Computed values

Within HSE12s+SOC, the (11-20) surface of TaNbC2 in R3m (4.6 Å film) (remark: doubtful: it includes the strain energy of another functional's geometry) is found to have a surface energy σ of 3.72 J/m2.